Computed values

compound	space group	method	enthalpy of formation [eV atom⁻¹]
KSbF5	P1	r2SCAN+rVV10	-2.8
tetragonal Pb2MnO4	P42/mbc, tetragonal	r²SCAN	-1.6
LiCuHf2N2Se2	P2/m	HSE06	-1.3
monoclinic TaPt3	P21/m, monoclinic	r²SCAN	-0.8